DFT results

compound	case	theory	remark	result
MgF2 surface with (110) orientation	ligand transfer F* + SiCl(CH3)3 → Cl* + SiF(CH3)3, which hands Cl to a top Mg atom (originally bonded to 5 F), in-plane supercell area: 1.58 nm2	ωB97M-V//r2SCAN+rVV10	not checked against measurements; the ligand ends on another atom	reaction energy from the strongest-bound state located to the separated products 1.38 eV
decomposition of adsorbed HCOOH to adsorbed HCO and adsorbed OH on Mo(110) with 5.3 preadsorbed I atoms per nm²	periodic surface cell of 1.12 square nanometres	RPBE//rev-vdW-DF2	not checked against measurements; the layer rearranges into a higher form than its reference, and a lower one may exist	reaction energy E_rxn, non-interacting separate adsorbates -1.10 eV
HfSi(210) surface reaction SiHI2* → SiI2* + H* (Si-terminated slab, cell edges b < c < a)	-	r2SCAN+rVV10//rev-vdW-DF2	not checked against measurements; an adsorbate has partly split	reaction energy E_rxn, non-interacting separate adsorbates 0.08 eV
Cl loss from SiHCl3* to give SiHCl2* and Cl* on the Si-terminated (10-12) facet of TaSi2 already carrying 11.8 Si adatoms per nm²	periodic surface cell of 1.53 square nanometres	RPBE//rev-vdW-DF2	not checked against measurements	reaction energy E_rxn, non-interacting separate adsorbates -1.22 eV
the reaction WOF* → WF* + O* on Si-terminated tetragonal WSi2(112) precovered with 9.6 O per nm²	1.24 nm² cell	optB88-vdW//rev-vdW-DF2	this method puts whole depositions too far uphill; the surface itself rearranges; the layer rearranges into a higher form than its reference, and a lower one may exist; the layer rearranges into a lower form than its reference; an adsorbed state may be short-lived; the layer has a lower arrangement that the search missed; the search may have missed a lower arrangement of the layer; may include a further rebuilding of the surface	reaction energy E_rxn, non-interacting separate adsorbates -0.08 eV
H loss from adsorbed NH3 to give NH2* and H* on Ir(211) after preadsorption of 1.6 C5H5 per nm²	periodic surface cell of 1.82 square nanometres	optB88-vdW//rev-vdW-DF2	not checked against measurements	reaction energy E_rxn, non-interacting separate adsorbates -0.64 eV
adsorbed SiH4 → adsorbed SiH3 + adsorbed H on Ni/Si-terminated NiSi(111) bearing 1.9 Me-amd ligands per nm²	1.54 nm² cell, Me-amd: N,N'-dimethylacetamidinate	RPBE//rev-vdW-DF2	not checked against measurements; an adsorbed state may be short-lived; the layer rearranges into a higher form than its reference, and a lower one may exist; the search may have missed a lower arrangement of the layer	reaction energy E_rxn, non-interacting separate adsorbates -1.31 eV
surface step H2* + Cl* → HCl* + H* over Al/Ru-terminated RuAl(110)	-	optB88-vdW//rev-vdW-DF2	not checked against measurements	reaction energy E_rxn, non-interacting separate adsorbates 1.11 eV